rev-vdW-DF2//r2SCAN+rVV10 predicts that the removal of one surface atom as TiO(g) on initially bare TiN(100), after replacing 1.4 N per nm² by 2 O each (0.71 nm² supercell) (remark: not checked against measurements; a rebuilt layer, which a real surface needn't reach; an upper bound) has a ΔE_removal at the most favorable site found, with any ligands drawn from the surface of 6.80 eV.
DFT (r2SCAN) gives an In atom (bonded to 6 O; 3.02 Å from the defect) at interstitial H (charge -1; as H on metal; nearest metals In at 1.8 Å, In at 2.2 Å, In at 2.5 Å, In at 3.0 Å and In at 3.2 Å) in amorphous In-Ga-O with In:Ga = 2:1 (remark: such values missed their lab check, which had only other elements; a learned potential made the glass; usually not the lowest form at this charge; includes a lasting rearrangement of the glass) a ¹¹⁵In quadrupolar coupling constant C_Q of 136 MHz and an EFG tensor asymmetry of 0.34.
DFT (r2SCAN) gives Sr-doped tetragonal (P42/nmc) Hf0.25Zr0.75O2 with Sr on 3.12% of cation sites and compensating vacancies on 1.56% of O sites (zero external stress, random alloy modelled by one Zr24Hf7SrO63 SQS) (remark: not checked against measurements; the tetragonal cell is distorted, and is tetragonal only on average) an average ion-clamped dielectric constant ε∞ of 4.94.
B3LYP-D4/C-PCM predicts that the fourth transition state in the aqueous cleavage of the Si-N bond of Si(NHSiH3)(NH2)2-NH2 (a cluster model of silicon nitride) by H3PO4 (3 further explicit waters, etchant at 1 mol/L, associative path; at this point: Si-O forms) has a Si–N distance to the leaving group of 1.926 Å, an imag. freq. (abs. value) of 80 1/cm, a length of the forming Si–O bond of 2.847 Å and an angle of the bond being formed to the leaving-group bond of 80 deg.
DD-r2SCAN gives the Mo_i defect in baddeleyite-type HfO2 (spin magnetic moments of 1 and 2 μB in charge states +3 and +2, respectively, metastable in charge state +2) (remark: a lower electronic state was found; such barriers missed their lab check, and real ones can be far lower) a Marcus barrier for electron capture in charge state +3 of 0.44 eV.
harmonic transition-state theory on RPBE//rev-vdW-DF2 gives the ALD surface step N2H4* + Cl* → NH2NH* + HCl* on Rh(111) with 6.0 nm⁻² of preadsorbed Cl (supercell area of 1.01 nm²) a lg(kf/s⁻¹) at 200 °C, site-normalised, unit coverages of -1.1, a lg(kf/s⁻¹) at 300 °C, site-normalised, unit coverages of 1.4, a lg(kf/s⁻¹) at 400 °C, site-normalised, unit coverages of 3.2 and a log₁₀(k_−1/s⁻¹), reverse step, per site with θ = 1 for each reacting adsorbate, T = 300 °C of 6.9.
RPBE//rev-vdW-DF2 gives Ru(cyclo[C(CHCH3)CHCHCHCH])(EtCp) adsorbed on Ru(10-11) (remark: the same calculation in rev-vdW-DF2 missed its lab check) an E_form (ref. Ru(s), CH4(g), H2(g)) of 15.49 eV.
DFT (r2SCAN) predicts that the W_i defect in zincblende SiGe in F-43m (ordered alloy, q = 0) (remark: such values missed their lab check; one k-point can split like atoms by about 0.3 eV; the frozen core may make Si's shifts 10 to 20% too large) has a Si 2p initial-state CLS (binding-energy scale, perfect-crystal reference) of one atom at a distance of 2.4 Å from the defect centre of 0.19 eV, an initial-state chemical shift of the Si 2p binding energy with respect to the defect-free host, averaged over 3 atoms located 2.5 Å from the center of the defect of 0.21 eV and an initial-state chemical shift of the Si 2p binding energy with respect to the defect-free host, averaged over 9 atoms located 4.6 Å from the center of the defect of 0.05 eV.